First-principles data

When Ge on the Mg site (Ge(Mg)) in magnesium metasilicate ilmenite (1 in 8) is calculated with PBEsol, the theoretical widest gap near the Fermi level is 3.809 eV and the theoretical gap between filled and empty levels is 3.809 eV. Experiment gives undoped MgSiO3 (enstatite, Pbca) a band gap of 8.8 eV (300 K, normal-incidence specular reflectance).